Calculated properties

Within PBEsol, Ta₂V(001) in No. 69 (6.6-Å-thick slab) is found to have a surface energy σ of 2.6 J/m².